First-principles data

RPBE on r²SCAN geometries predicts that vacancy-mediated migration of Sn in HfN in Fm-3m, cubic (on N's site, paired with a vacancy of N, rich limits set by the pure elements or spontaneous vacancies, ignoring other compounds) (remark: the same calculation in r2SCAN missed its lab check; diffusion in real samples may be far faster) has an activation energy of diffusion with equilibrium vacancies (Hf-rich) of 2.48 eV and an activation energy of diffusion with equilibrium vacancies (N-rich) of 3.25 eV.
RPBE on r²SCAN geometries predicts that vacancy-mediated migration of Zr in Al3Sc in Pm-3m, cubic (starting from Zr on Al's site and a vacancy of Al, whose lowest pair has Zr moved to Sc's site, rich limits set by the pure elements or spontaneous vacancies, ignoring other compounds) (remark: the same calculation in r2SCAN missed its lab check; an upper bound; diffusion in real samples may be far faster) has an activation energy of diffusion with equilibrium vacancies (Al-rich) of 2.29 eV and an activation energy of diffusion with equilibrium vacancies (Sc-rich) of 1.70 eV.